- HfSr₂S₄ (No. 55), (100) surface, thickness t = 7.3 Å: HSE12s+SOC (remark: doubtful: it includes the strain energy of another functional's geometry) surface energy per unit area 0.88 J m-2